{"formula": "MoTi₂C₃", "sg": "Pnma, No. 62", "xc": "PBEsol", "lowest optical phonon at the zone centre (negative if imaginary) [cm⁻¹]": 131.4}